Q: What does DFT-r2SCAN give for an In atom (bonded to 6 O; 2.57 Å from the defect) at interstitial H (charge -1; as a hydroxyl; nearest metals In at 2.6 Å, Ga at 2.7 Å, In at 2.7 Å, In at 3.1 Å and Zn at 3.2 Å) in amorphous multicomponent oxide with In, Ga and Zn cations in a mole ratio of 10:1:1 (remark: not checked against measurements; a learned potential made the glass; metals trap two of the electrons, and in HSE06 such forms are almost never as stable as charge +1; includes a lasting rearrangement of the glass; without the cell's charged background, about 0.2 eV higher per unit of positive charge; with the core hole its sign may differ)?
A: The initial-state In 1s binding-energy shift (relative to its element's mean in the defect-free film) is 0.07 eV and the initial-state In 1s binding-energy shift (relative to the same atom without the defect) is 0.16 eV.

Q: What does DFT-HSE06 give for an N dangling bond (backed by two Si) with added F near the interface of nitrided SiO2 on Si(001) (2.0 Å deep in a-SiO2, measured from interface 2) (remark: one site in one model; the site was built around H, so may be tight; a lower structure may be missing; not checked against measurements)?
A: The binding energy (positive if bound) relative to a free F atom (charge 0 before and after) is 2.65 eV, the binding energy (positive if bound) relative to a free F atom (Fermi level at the VBM of Si) is 2.42 eV, the binding energy (positive if bound) relative to a free F atom (Fermi level at mid-gap of Si) is 1.85 eV and the binding energy (positive if bound) relative to a free F atom (Fermi level at the CBM of Si) is 1.29 eV.

Task: estimate the RPBE-D3//r2SCAN+rVV10 result for NO on the bare p(2×2)-reconstructed Si(100) surface with buckled dimers (associative (non-dissociative) adsorption at 0.85 nm⁻²) (remark: the same calculation in r2SCAN+rVV10 missed its lab check).
Answer: adsorption energy (negative if bound) -1.55 eV

Q: What does r2SCAN on r2SCAN+rVV10 geometries give for a free-standing (001) film of 6 cation layers cut from θ (C2/m) Al2O3 (indexed on a 11.8 × 2.9 × 5.6 Å cell, 2×1 cell, with 2 × (O replaced by NH) on each face per 34 Å² cell) (remark: not checked against measurements; sensitive to the arrangement of H)?
A: The magnitude of the difference between its faces' vacuum levels is 0.00 eV.

Task: estimate the r2SCAN+rVV10 result for one NH3 molecule in SiO2 (amorphous, densified) (most favorable site in one cell, center to nearest glass atom 2.07 Å before insertion, shortest contact after insertion 1.91 Å for H–O, no thermal motion) (remark: the glass is a bond-switching model).
Answer: harmonic wavenumber of the guest with the glass held still (7th highest mode) 870 cm-1, harmonic wavenumber of the guest with the glass held still (8th highest mode) 840 cm-1, harmonic wavenumber of the guest with the glass held still (9th highest mode) 490 cm-1, harmonic wavenumber of the guest with the glass held still (10th highest mode) 330 cm-1, harmonic wavenumber of the guest with the glass held still (11th highest mode) 300 cm-1 and harmonic wavenumber of the guest with the glass held still (12th highest mode) 190 cm-1

Q: What does HSE06 on r2SCAN geometries give for a hydroxyl's H at interstitial H (charge +1) in amorphous In-Ga-Zn oxide (In:Ga:Zn = 4:2:3) (remark: such values missed their lab check, which had only other elements; a learned potential made the glass; some sites aren't minima in HSE06; some sites include a lasting rearrangement of the glass)?
A: The size of the quadrupole coupling C_Q of ²H (mean over 23 sites) is 0.229 MHz, the size of the quadrupole coupling C_Q of ²H (lowest of 23 sites) is 0.135 MHz, the size of the quadrupole coupling C_Q of ²H (highest of 23 sites) is 0.301 MHz, the scatter (1σ) of the size of the quadrupole coupling C_Q of ²H (over 23 sites) is 0.049 MHz, the size of the quadrupole coupling C_Q of ²H (mean over the 6 sites where its O is bonded to 2 In and 1 Zn) is 0.208 MHz and the size of the quadrupole coupling C_Q of ²H (mean over the 3 sites where its O is bonded to 3 In) is 0.254 MHz.

Q: What does rev-vdW-DF2 give for Al(CH3CH(CH2)CH3)I2 adsorbed on Al-terminated θ-CuAl2(001) (remark: this method missed its lab check on binding energies)?
A: The harmonic free energy of adsorption at 10 Pa (200 °C) is -0.67 eV, the harmonic free energy of adsorption at 10 Pa (300 °C) is -0.39 eV and the harmonic free energy of adsorption at 10 Pa (400 °C) is -0.10 eV.

Q: What does DFT-r2SCAN give for Mg on Si's site next to P on Si's site in β-Si3N4 in P63/m (charge -1)?
A: The Bader charge of N (one atom 1.0 Å from the defect's centre) is -2.22 e, the Bader charge of N (one atom 2.2 Å from the defect's centre) is -2.23 e, the Bader charge of N (one atom 2.3 Å from the defect's centre) is -2.25 e, the Bader charge of N (mean over 2 atoms 2.4 Å from the defect's centre) is -2.28 e, the Bader charge of N (one atom 3.0 Å from the defect's centre) is -2.25 e and the Bader charge of N (one atom 3.3 Å from the defect's centre) is -2.29 e.